DFT results

Q: What does LAK on r²SCAN geometries give for a Ga atom (bonded to 5 O; 3.34 Å from the defect) at an O vacancy (charge +2; the missing O was bonded to 2 Ga and 1 Zn; nearest metals Zn at 2.2 Å, Ga at 2.4 Å, Ga at 2.9 Å, Zn at 3.3 Å and Ga at 3.3 Å) in amorphous Ga-Zn oxide (Ga:Zn = 5:1) (remark: such values missed their lab check; a learned potential made the glass; includes a lasting rearrangement of the glass)?
A: The ⁷¹Ga quadrupole coupling C_Q (eQV_zz/h) is -7.4 MHz.

Q: What does r²SCAN give for a Ga atom (bonded to 4 O; 3.38 Å from the defect) at interstitial H (charge +1; as a hydroxyl; nearest metals Ga at 2.4 Å, Zn at 2.7 Å, Ga at 2.8 Å, Zn at 2.8 Å and Ga at 3.4 Å) in amorphous Ga-Zn oxide (Ga:Zn = 1:1) (remark: such values missed their lab check; a learned potential made the glass)?
A: The ⁷¹Ga quadrupole coupling C_Q (eQV_zz/h) is 21.2 MHz and the EFG asymmetry parameter η is 0.57.

Task: estimate the LAK on r²SCAN geometries result for a Ga atom (bonded to 4 O; 3.58 Å from the defect) at an O vacancy with one H 2.3 Å away (charge -1; as H on metal; the missing O was bonded to 1 In, 2 Ga and 1 Zn; the metals nearest to the vacant site are Ga at 1.6 Å, In at 1.7 Å, Ga at 2.5 Å, Zn at 2.6 Å and In at 3.7 Å) in amorphous In-Ga-Zn oxide (In:Ga:Zn = 1:2:1) (remark: such values missed their lab check; a learned potential made the glass; metals trap two of the electrons, and in HSE06 such forms are almost never as stable as charge +1).
Answer: ⁷¹Ga quadrupole coupling C_Q (eQV_zz/h) 23.7 MHz

Task: estimate the r²SCAN result for a Ga atom (bonded to 5 O; 3.69 Å from the defect) at interstitial H (charge -1; as H on metal; nearest metals Zn at 1.7 Å, Zn at 1.7 Å, Zn at 2.6 Å, Ga at 2.7 Å and Zn at 2.7 Å) in amorphous Ga-Zn oxide (Ga:Zn = 1:2) (remark: such values missed their lab check; a learned potential made the glass; usually not the lowest form at this charge).
Answer: ⁷¹Ga quadrupole coupling C_Q (eQV_zz/h) -23.4 MHz and EFG asymmetry parameter η 0.45

Q: What does r²SCAN give for a Ga atom (bonded to 4 O; 3.03 Å from the defect) at an O vacancy (charge +2; the missing O was bonded to 2 Ga and 1 Zn; nearest metals Ga at 2.1 Å, Ga at 2.4 Å, Ga at 2.8 Å, Ga at 3.0 Å and Zn at 3.2 Å) in amorphous indium gallium zinc oxide with an atomic ratio of In:Ga:Zn = 1:4:1 (remark: such values missed their lab check; a learned potential made the glass)?
A: The ⁷¹Ga quadrupole coupling C_Q (eQV_zz/h) is -32.3 MHz and the EFG asymmetry parameter η is 0.66.

Task: estimate the HSE06 on r²SCAN geometries result for a Ga atom (bonded to 5 O; 3.84 Å from the defect) at interstitial H (charge +1; as a hydroxyl; nearest metals Ga at 2.4 Å, Ga at 2.7 Å, Ga at 2.7 Å, Ga at 3.4 Å and In at 3.5 Å) in amorphous indium gallium zinc oxide with an atomic ratio of In:Ga:Zn = 2:3:1 (remark: such values missed their lab check; a learned potential made the glass).
Answer: ⁷¹Ga quadrupole coupling C_Q (eQV_zz/h) -36.9 MHz

Task: estimate the r²SCAN result for a Ga atom (bonded to 5 O; 2.40 Å from the defect) at interstitial H (charge +1; as a hydroxyl; nearest metals Ga at 2.4 Å, Ga at 2.4 Å, Ga at 2.6 Å, Ga at 2.9 Å and Ga at 2.9 Å) in amorphous gallium zinc oxide with an atomic Ga:Zn ratio of 2:1 (remark: such values missed their lab check; a learned potential made the glass; includes a lasting rearrangement of the glass).
Answer: ⁷¹Ga quadrupole coupling C_Q (eQV_zz/h) 15.1 MHz and EFG asymmetry parameter η 0.09

Q: What does LAK on r²SCAN geometries give for a Ga atom (bonded to 4 O; 3.17 Å from the defect) at interstitial H (charge -1; as H on metal; nearest metals Ga at 1.7 Å, Ga at 1.9 Å, Ga at 2.8 Å, Ga at 3.2 Å and Ga at 3.3 Å) in Ga2O3 in the amorphous phase (remark: such values missed their lab check; a learned potential made the glass; usually not the lowest form at this charge)?
A: The ⁷¹Ga quadrupole coupling C_Q (eQV_zz/h) is 20.3 MHz.

Q: What does LAK on r²SCAN geometries give for a Ga atom (bonded to 4 O and 1 H; to 4 O without the defect; 1.80 Å from the defect) at an O vacancy with two H 4.0 and 5.8 Å away (charge +2; as one H on metal and a hydroxyl; the missing O was bonded to 3 Ga; the metals nearest to the vacant site are Ga at 2.1 Å, Ga at 2.2 Å, Ga at 2.6 Å, Ga at 2.8 Å and Ga at 3.0 Å) in amorphous indium gallium oxide with an atomic In:Ga ratio of 1:5 (remark: such values missed their lab check; a learned potential made the glass; includes a lasting rearrangement of the glass)?
A: The ⁷¹Ga quadrupole coupling C_Q (eQV_zz/h) is -17.1 MHz.

Task: estimate the r²SCAN result for a Ga atom (bonded to 4 O; to 5 O without the defect; 2.13 Å from the defect) at an O vacancy (charge +2; the missing O was bonded to 3 Ga; nearest metals Ga at 2.0 Å, Ga at 2.1 Å, Ga at 2.2 Å, In at 3.2 Å and Ga at 3.7 Å) in amorphous indium gallium oxide with an atomic In:Ga ratio of 1:2 (remark: such values missed their lab check; a learned potential made the glass; includes a lasting rearrangement of the glass).
Answer: ⁷¹Ga quadrupole coupling C_Q (eQV_zz/h) -19.2 MHz and EFG asymmetry parameter η 0.51

Task: estimate the r²SCAN result for a Ga atom (bonded to 4 O; 3.93 Å from the defect) at an O vacancy holding two H (charge 0; as two H on metals; the missing O was bonded to 2 In and 2 Ga; nearest metals Ga at 2.2 Å, Ga at 2.2 Å, In at 2.3 Å, In at 2.8 Å and In at 3.4 Å) in amorphous indium gallium oxide with an atomic In:Ga ratio of 1:1 (remark: such values missed their lab check; a learned potential made the glass).
Answer: ⁷¹Ga quadrupole coupling C_Q (eQV_zz/h) 10.0 MHz and EFG asymmetry parameter η 0.28

Task: estimate the LAK on r²SCAN geometries result for a Ga atom (bonded to 4 O; 3.30 Å from the defect) at an O vacancy holding one H (charge +1; as H on metal; the missing O was bonded to 1 Ga and 3 Zn; nearest metals Ga at 1.8 Å, Zn at 2.0 Å, Zn at 2.3 Å, Zn at 2.8 Å and Ga at 3.4 Å) in amorphous indium gallium zinc oxide with an atomic ratio of In:Ga:Zn = 1:3:6 (remark: such values missed their lab check; a learned potential made the glass).
Answer: ⁷¹Ga quadrupole coupling C_Q (eQV_zz/h) 14.8 MHz